[TASK] V_O–N complex near the a-Al2O3/a-In3GaZn2O8 interface, 6.7 Å into the a-In3GaZn2O8 from interface 2 (remark: one site in one model; includes a wider rearrangement of the stack; the same calculation in HSE06 missed its lab check): (+1/-1) charge transition level above the VBM of amorphous In3GaZn2O8 = 1.01 eV